At the DFT-HSE06 level, Cu5Ag in P2/m shows a density of states within about 0.4 eV of the Fermi level of 0.240 states/eV per atom.
According to DFT-r2SCAN, Pb3GeSi6 in R3m (in the unit cell of Sn3GeSi6) has a mean distance to the nearest neighbour of 2.435 Å and a mean distance from the Pb site to its 4 nearest neighbours of 2.593 Å.
According to DFT-HSE06, Zr2NiS4 in Cm has a formation energy of -1.5 eV per atom.
According to DD-PBE0, Li2HgGeS2Se2 in C2 has a calculated band gap of 2.4 eV.
According to DFT-HSE06, MgZn2Ge3As6 in C2 has a volume of 23 Å³ per atom.
At the EAM (force field) level, WMo2 in P4/mmm shows a volume of 16 Å³ per atom.
According to HISS+SOC, CdHgS2 in I-42d has a calculated smallest direct gap of 1.626 eV.
According to PBEsol+DMFT, CoNi3Al2 in P2/m has a largest lasting moment of a d shell in the paramagnet of 1.054 μB, a largest instantaneous moment of a d shell of 1.656 μB and a mass enhancement of the quasiparticles of 2.359.
At the DFT-PBEsol level, Sc4PAs3 in Cmmm shows a lowest optical phonon at the zone centre (negative if imaginary) of 115.2 cm⁻¹.
According to DFT-PBEsol, MnPd7 in Fm-3m (in the unit cell of MnFe7) (remark: without LO-TO splitting) has a highest zone-center phonon frequency of 482 cm⁻¹.
At the SOGGA level, Ba2YAsO6 in Fm-3m (remark: doubtful) shows a hole mass (harmonic mean over directions) of 1.361 m_e.
According to PET-MAD-S 1.6 (machine-learned potential), Cd2HfO4 in C2/m (+2.25% (001) biaxial strain) has an energy relative to the unstrained cell of 5.736 meV/atom and a mean in-plane stress, positive in tension of 2.931 GPa.